Simulation summary

InGa3Sb3As [R3m], -2% uniaxial strain along [11-20] | r²SCAN | lattice parameter a: 4.334 angstrom | c: 42.54 angstrom | mass density: 5.576 g/cm³ | ⟨dNN⟩: 2.592 angstrom | minimum distance from Ga to its nearest neighbors: 2.455 angstrom | maximum distance from Ga to its first-shell neighbors: 2.654 angstrom
Al₂CuCoRu₂Ti₂ [P4̄m2, no. 115], ordered P4̄m2 structure with 33% unlike-atom pairs | r²SCAN | lattice parameter a: 4.258 angstrom | c: 5.877 angstrom | mass density: 7.392 g/cm³ | ⟨dNN⟩: 2.577 angstrom
Sr₂Se₃ (strontium selenide) [P1̄, no. 2] | HSE06 | lattice parameter a: 4.686 angstrom | unit-cell edge length b: 5.312 angstrom | c: 6.371 angstrom | mass density: 4.546 g/cm³ | ⟨dNN⟩: 2.854 angstrom
Au₂In₂Sb (gold indium antimonide) [P3m1, no. 156] | r²SCAN | lattice parameter a: 4.469 angstrom | c: 7.089 angstrom | mass density: 10.09 g/cm³ | ⟨dNN⟩: 2.835 angstrom | minimum distance from Au to its nearest neighbors: 2.735 angstrom | maximum distance from Au to its first-shell neighbors: 2.958 angstrom